Simulation summary

According to r2SCAN meta-GGA, Na2PdPtO4 (space group P2/m, No. 10) has a conduction-band effective mass of 1.50 m_e. According to r²SCAN+rVV10, InSbSe3 (space group Cmc21, No. 36) has a conduction-band effective mass of 0.34 m_e. At the r²SCAN+rVV10 level, K3InSe3 (space group C2/m) shows a conduction-band effective mass of 0.31 m_e. According to r²SCAN+U+rVV10, Na2InVBr6 (space group P1, No. 1) has a conduction-band effective mass of 2.90 m_e. According to r2SCAN meta-GGA, Cu4PtO5 (space group P2/m) has a conduction-band effective mass of 3.10 m_e. At the r²SCAN+rVV10 level, UHCl6 (space group P-1) shows a conduction-band effective mass of 19.00 m_e. At the r²SCAN+rVV10 level, Tl2UGeS4 (space group P2/m, No. 10) shows a conduction-band effective mass of 2.40 m_e. According to r2SCAN meta-GGA, Y3IrO7 (space group Cmcm, No. 63) has a conduction-band effective mass of 4.10 m_e. According to r²SCAN+rVV10, NaSbTeSe (space group R3m, No. 160) has a conduction-band effective mass of 0.19 m_e. At the r²SCAN+rVV10 level, NaYBr4 (space group P2/m, No. 10) shows a conduction-band effective mass of 1.20 m_e. According to r2SCAN meta-GGA, TlLuBeS3 (space group Cmcm, No. 63) has a conduction-band effective mass of 1.50 m_e. At the r2SCAN meta-GGA level, Ba2TmCu3O6 (space group P4/mmm, No. 123) shows a conduction-band effective mass of 1.00 m_e. At the r²SCAN+rVV10 level, K2In2Te3 (space group C2/m, No. 12) shows a conduction-band effective mass of 0.25 m_e. At the r²SCAN+rVV10 level, CaPb2SnCl8 (space group P2/m, No. 10) shows a conduction-band effective mass of 0.82 m_e. At the r2SCAN meta-GGA level, BaGa2(P2O7)2 (space group P-1, No. 2) shows a conduction-band effective mass of 0.54 m_e. According to r2SCAN meta-GGA, Li2HgHfF8 (space group I-4, No. 82) has a conduction-band effective mass of 0.97 m_e. At the r2SCAN meta-GGA level, Ra2YRuO6 (space group Fm-3m, No. 225) shows a conduction-band effective mass of 0.92 m_e. At the r²SCAN+rVV10 level, C28H14F10N4 (space group P-1, No. 2) shows a conduction-band effective mass of 4.30 m_e. According to r²SCAN+rVV10, BaCa2SnBr8 (space group P2/m, No. 10) has a conduction-band effective mass of 0.99 m_e. At the r²SCAN+rVV10 level, Rb3TlI4 (space group I4/mmm, No. 139) shows a conduction-band effective mass of 0.51 m_e. According to r2SCAN meta-GGA, K2BiInO4 (space group P2/m, No. 10) has a conduction-band effective mass of 0.58 m_e. At the r2SCAN meta-GGA level, Th2N2S (space group P-3m1, No. 164) shows a conduction-band effective mass of 0.74 m_e. According to r2SCAN meta-GGA, CaMg2As2 (space group P-3m1) has a conduction-band effective mass of 0.41 m_e. At the r2SCAN meta-GGA level, LiGdNiPb (space group F-43m, No. 216) shows a conduction-band effective mass of 0.74 m_e.